First-principles data

Crystal	System	Functional	Remark	Binding energy (positive if bound) relative to interstitial H 6.5 Å into the amorphous Al2O3 (Fermi level at the VBM of monolayer MoS2) [eV]
an O dangling bond (backed by one Al) with added H near the interface of amorphous Al2O3 on monolayer MoS2	0.3 Å into the amorphous Al2O3 from interface 2	r²SCAN+rVV10	one site in one model; includes a wider rearrangement of the stack; a lower structure may be missing; a form with H as a separate proton is probably lower; not checked against measurements	-0.38